BaCu2O3 (Cmmm, #65), (111) surface plane, terminated by O over Cu, from the bulk band edges
functional: HSE06
ionization potential: 4.89 eV

Bi25GaO39 (P1, #1), point defect N_{O}, Wyckoff site 1a, x = 0.32, y = 0.53, z = 0.42
functional: r²SCAN with HSE06 band edges
unpaired electron count at charge +1: 0.00
unpaired electron count at charge 0: 1
unpaired electron count at charge -1: 0.00

Li4UO5 (I4/m, #87), point defect Nb_{U}
functional: HSE06
charge-state transition level (-/+) referenced to the VBM: 1.02 eV
charge-state transition level (-/+) under the CBM: 3.02 eV

BaHgSe2 (Pmc21), Hg on Se's site, site 2a at 0 0.23 0.62, in the growth that favours it most
functional: r²SCAN+rVV10 with HSE06 band edges
defect formation energy E^f for a mid-gap Fermi level: 0.70 eV

(VxRu1−x)2O5 (x = 0.75) (Pmmn, #59), random-alloy phase
functional: r²SCAN+rVV10
mixing enthalpy: 42.9 meV/atom
enthalpic interaction parameter: 0.800 eV per shared site
ρ: 3.97 g cm⁻³
relative volume of mixing ΔV_mix/V_Vegard: -0.4 %

BaZrN2 (P4/nmm, #129), point defect O_{N}, 2c site at fractional coordinates (0.25, 0.25, 0.68), growth optimized for forming this defect
functional: r²SCAN with HSE06 band edges
defect formation energy E^f for a mid-gap Fermi level: -0.85 eV

M'-lutetium tantalate (P2/c, #13), point defect Mg_{Lu}, growth conditions giving the lowest defect formation energy
functional: r²SCAN with HSE06 band edges
remark: further charges may be stable
defect formation energy E^f for a mid-gap Fermi level: 0.28 eV

zircon-type scandium arsenate, (110) surface plane, terminated by 2 O over ScAs
functional: r²SCAN
occupied surface-state energy relative to the VBM: 0.29 eV
mean in-plane tensile surface stress: 2.5 N/m

Ca3MnN3 (Cmcm, #63), (001) surface plane, terminated by Ca3MnN3 over Ca3MnN3
functional: r²SCAN
magnetic moment within the atomic spheres of the uppermost Mn atoms: 1.02 Bohr magnetons

zircon-type hafnium silicate, migration of the titanium interstitial, net charge +4
functional: r²SCAN
remark: r2SCAN's barrier changed by +0.55 eV from the smaller supercell to the larger, so it may not be converged in the cell's size
migration energy along [0 0 1]: 1.17 eV
activation barrier for 3D migration (upper bound): 1.94 eV

CuGa2AsTe2 (I-4m2, #119), point defect Mg_{Cu}
functional: r²SCAN+rVV10 with HSE06 band edges
charge-state transition level (0/+) referenced to the VBM: 0.93 eV
charge-state transition level (0/+) under the CBM: 0.01 eV

rock-salt ScSe (Fm-3m), (110) surface, ending in half a plane of ScSe over ScSe
functional: r²SCAN
mean in-plane tensile surface stress: 1.1 N/m

Ca2FeAlPO3 (P4/nmm, #129)
functional: r²SCAN
E_f: -2.52 eV atom⁻¹

Ti3GeO8 (C222, #21), point defect Sm_{Ti}, on the crystallographic 4k site with (x, y, z) = (0.25, 0.25, 0.75)
functional: r²SCAN with HSE06 band edges
zero-phonon line for electron capture in charge state 0: 2.80 eV
E_rel (e⁻ capture at q = 0): 1.39 eV
average phonon energy ⟨ħω⟩ for electron trapping at a defect of charge 0: 54 meV
lower bound on the Huang–Rhys factor S for electron capture in charge state 0: 25.7
classical energy barrier to non-radiative electron capture by the defect in charge state 0: 0.36 eV
PL band maximum ħω_max for radiative capture of a CBM electron in charge state 0: 1.41 eV

FeAsS (iron arsenic sulfide) (P2_1/c, #14), point defect N_{S}
functional: r²SCAN with HSE06 band edges
remark: further charges may be stable
E_ZPL (hole capture, initial charge -1): 0.75 eV
E_rel (h⁺ capture at q = -1): 0.17 eV
⟨ħω⟩ (h⁺ capture, initial q = -1): 38 meV
Huang–Rhys factor S (lower bound, hole capture, q = -1): 4.4
classical nonradiative hole-trapping barrier (defect charge -1 before capture): 0.51 eV
emission maximum assuming radiative hole capture by a center of charge -1: 0.58 eV

C14H20Br3IN2 (C2/c, #15)
functional: r²SCAN+rVV10
E_f: -0.17 eV atom⁻¹